When Li2ZrI6 (#148) is calculated with rVV10, the reciprocal of the direction-averaged inverse hole effective mass is 0.544 mₑ, the shear modulus (VRH average) is 9.70 GPa, the Young's modulus (Voigt–Reuss–Hill average) is 24.55 GPa, the second-order elastic constant C11 is 36.39 GPa and the second-order elastic constant C12 is 12.06 GPa.
We ran DFT (LDA) on SnSi5C6 (#21) and found that its ΔHf is -0.05 eV/atom.
We ran HISS on In2SbSe (#123) (lattice parameters set to In2SbTe values) (remark: without LO-TO splitting) and found that its ω_max(Γ) is 136 cm⁻¹.
When Ba2Zn3Sn (#25) is calculated with PET-OMat-S (machine-learned potential) (remark: without LO-TO splitting), the ω_max(Γ) is 169 cm⁻¹.
When Zr2GaC (#12) is calculated with HSE03, the calculated bandgap energy is 0.00 eV.
We ran PET-MAD-S 1.6 (machine-learned potential) on ordered Sn0.4Ge0.2Si0.4 (#166) (biaxial ε∥ = -1.6%, (0001) plane) (remark: without LO-TO splitting) and found that its ω_max(Γ) is 436 cm⁻¹.
When CdGa4Sb4Te (#160) is calculated with r²SCAN+D3(BJ)-ATM, the CBM effective mass is 0.03 mₑ.
We ran DFT (PBEsol) on W2VMo (#225) and found that its V/N is 14.9 Å3/atom.
We ran SevenNet-l3i5 (machine-learned potential) on Mg2GeSiAs4 (#82) and found that its lowest Γ-point phonon frequency excluding acoustic modes (imaginary reported as negative) is 66.39 cm⁻¹.
We ran HISS on PdMn7 (#225) (remark: doubtful) and found that its lowest Γ-point phonon frequency excluding acoustic modes (imaginary reported as negative) is 34.06 cm⁻¹.
We ran r²SCAN+D3(BJ) on Y2SiBr2 (#166) and found that its ΔHf is -1.74 eV/atom.
When Cd2ZnS2Te (I-4m2) is calculated with DFT (PBEsol), the calculated bandgap energy is 0.55 eV.